Computed values

HSE06 on r2SCAN geometries predicts that a Ga atom (neighbours O at 1.90, 1.90, 1.91 and 1.96 Å; H at 1.90 Å; nearest metal Ga at 3.10 Å; 1.9 Å from the defect) at an O vacancy holding one H (charge +1; as H on metal; the missing O was bonded to 1 In and 2 Ga; nearest metals Ga at 1.9 Å, Ga at 2.1 Å, In at 2.3 Å, Zn at 2.8 Å and Zn at 3.1 Å) in amorphous InGaZnO4 (a-InGaZnO4) (remark: such values missed their lab check; a learned potential made the glass; includes a lasting rearrangement of the glass) has a quadrupole coupling C_Q of ⁷¹Ga of 12.3 MHz and a field-gradient asymmetry η of 0.64.